CCSD(T)//PBE0-D3(BJ) predicts that the gas-phase reaction InMe2(dmp) → InMe2 + dmp (dmp: 3-dimethylaminopropyl) (remark: not checked against measurements) has an enthalpy of bond dissociation at 298 K of 327.6 kJ/mol. ωB97M-V//PBE0-D3(BJ) gives the gas-phase reaction Si(NMe2)3(OSiH3) → Si(NMe2)2(OSiH3) + NMe2 (remark: not checked against measurements) an enthalpy of bond dissociation at 298 K of 429.0 kJ/mol, a ΔG (298 K, 1 bar) of 368 kJ/mol, a ΔG (500 K, 1 bar) of 327 kJ/mol and a ΔG (700 K, 1 bar) of 286 kJ/mol. r2SCAN-D4//PBE0-D3(BJ) gives the gas-phase reaction Mg(acac)2(NH3) → Mg(acac)2 + NH3 (acac: acetylacetonato) (remark: not checked against measurements) an enthalpy of bond dissociation at 298 K of 52.8 kJ/mol. r2SCAN-D4//PBE0-D3(BJ) predicts that the gas-phase reaction Sn(EtCp)2 → Sn(EtCp) + EtCp (remark: not checked against measurements) has an enthalpy of bond dissociation at 298 K of 245.4 kJ/mol.